First-principles data

r²SCAN+rVV10 gives wurtzite AlN alloyed with Be and Si at 12.5% and 12.5% of the cation sites, respectively (relaxed lattice parameters and positions (zero stress), one Al₃₆Be₆Si₆N₄₈ SQS, no configurational averaging) an effective coordination number of N of 3.9 and a d_mean(N), bond length of 1.851 angstrom. r²SCAN+rVV10 gives Y-substituted Al₀.₈₃Sc₀.₁₇N in the zinc blende structure, with an Y cation site fraction of 12.5% (relaxed lattice parameters and positions (zero stress), one Al₃₄Sc₈Y₆N₄₈ SQS, no configurational averaging) an effective coordination number of N of 3.7 and a d_mean(N), bond length of 1.950 angstrom. r²SCAN+rVV10 predicts that La-doped wurtzite Al₀.₆₇Sc₀.₃₃N with La on 8.33% of cation sites ((0001) film, +1% biaxial strain, one Al₂₈Sc₁₆La₄N₄₈ SQS) has an effective coordination number of N of 3.6 and a d_mean(N), bond length of 1.979 angstrom. r²SCAN+rVV10 predicts that wurtzite AlN alloyed with Zn and Si at 8.33% and 8.33% of the cation sites, respectively ((0001) film, -1% biaxial strain, one Al₄₀Zn₄Si₄N₄₈ SQS) has an effective coordination number of N of 3.9 and a d_mean(N), bond length of 1.869 angstrom. r²SCAN+rVV10 gives planar-constrained hexagonal h-Al₀.₆₇Sc₀.₃₃N with 12.5% of the cations replaced by B (relaxed lattice parameters and positions (zero stress), one Al₂₆Sc₁₆B₆N₄₈ SQS, no configurational averaging) an effective coordination number of N of 3.1 and a d_mean(N), bond length of 1.825 angstrom. r²SCAN+rVV10 predicts that rs-AlN with 16.7 cation% Ca and 16.7 cation% Ti (relaxed lattice parameters and positions (zero stress), one Al₃₂Ca₈Ti₈N₄₈ SQS, no configurational averaging) has an effective coordination number of N of 5.3 and a d_mean(N), bond length of 2.074 angstrom. r²SCAN+rVV10 predicts that Al₀.₇₅Sc₀.₂₅N in the flat-layer P6_3/mmc-type hexagonal structure (planarity imposed), cation sites 6.25% occupied by Zr and 2.08% vacant for charge neutrality (relaxed lattice parameters and positions (zero stress), one Al₃₂Sc₁₂Zr₃N₄₈ SQS, no configurational averaging) has an effective coordination number of N of 4.4 and a d_mean(N), bond length of 2.004 angstrom. r²SCAN+rVV10 predicts that sphalerite-type AlN with Zn and Ta occupying 16.7% and 8.33% of the cation sublattice, respectively (relaxed lattice parameters and positions (zero stress), one Al₃₆Zn₈Ta₄N₄₈ SQS, no configurational averaging) has an effective coordination number of N of 3.8 and a d_mean(N), bond length of 1.911 angstrom. r²SCAN+rVV10 predicts that planar-constrained hexagonal h-Al₀.₆₇Sc₀.₃₃N with 8.33% of the cations replaced by Y (lattice-matched in plane to wurtzite (0001), biaxially strained by 0%, one SQS supercell (Al₂₈Sc₁₆Y₄N₄₈)) has an effective coordination number of N of 3.6 and a d_mean(N), bond length of 1.939 angstrom. r²SCAN+rVV10 gives Al₀.₆₇Sc₀.₃₃N in the zinc blende structure with magnesium occupying 2.08% of the cation sites and oxygen 2.08% of the anion sites (relaxed lattice parameters and positions (zero stress), one Al₃₁Sc₁₆MgN₄₇O SQS, no configurational averaging) an effective coordination number of N of 3.8, a d_mean(N), bond length of 1.950 angstrom, an effective coordination number of O of 3.7 and a d_mean(O), bond length of 1.994 angstrom. r²SCAN+rVV10 predicts that rs-AlN with 4.17 cation% Mg and 2.08 cation% V (relaxed lattice parameters and positions (zero stress), one Al₄₅Mg₂VN₄₈ SQS, no configurational averaging) has an effective coordination number of N of 5.9 and a d_mean(N), bond length of 2.021 angstrom. r²SCAN+rVV10 predicts that planar-constrained hexagonal h-AlN with 25% of the cations replaced by Zn and 25% by Ti (relaxed lattice parameters and positions (zero stress), one Al₂₄Zn₁₂Ti₁₂N₄₈ SQS, no configurational averaging) has an effective coordination number of N of 4.4 and a d_mean(N), bond length of 1.981 angstrom.